Computed values

[DFT (PBEsol)] α-Ga2O3 (R-3c, #167), Si_Ga defect, charge state +1: separation between the silicon atom and each of its 3 nearest oxygen atoms = 1.78 Å, spring constant along the Si–O axis for each of the 3 nearest O atoms = 5.9 eV/Å², Si–O distance (4th to 6th nearest O atoms) = 1.90 Å, bond-stretching force constant k between Si and its 4th through 6th closest O atoms = 0.8 eV/Å²
[DFT (PBEsol)] corundum (Al2O3), Si_i defect, charge state +4: separation between the silicon atom and each of its 6 nearest oxygen atoms = 1.78 Å, spring constant along the Si–O axis for each of the 6 nearest O atoms = 7.0 eV/Å², separation between the silicon atom and each of its 2 nearest aluminum atoms = 2.33 Å, spring constant along the Si–Al axis for each of the 2 nearest Al atoms = 12.8 eV/Å²
[r2SCAN meta-GGA] monoclinic HfO2, Si_Hf defect, charge-neutral defect, Si displaced from the lattice site after relaxation: shortest Si–O distance among the neighbors of Si and of its initial site = 1.64 Å, Si–O stretching force constant for the nearest O among the neighbors of Si and of its initial site = 20.0 eV/Å², Si–O distance for the 2nd nearest O atom among the neighbors of Si and of its initial site = 1.67 Å, spring constant for stretching between silicon and the 2nd closest oxygen atom adjacent to it or to its initial position = 16.9 eV/Å², d(Si–O) for the 3rd closest O neighboring Si or its starting site = 1.71 Å, stretching constant k(Si–O) for the 3rd nearest O among atoms neighboring Si or its starting site = 11.8 eV/Å²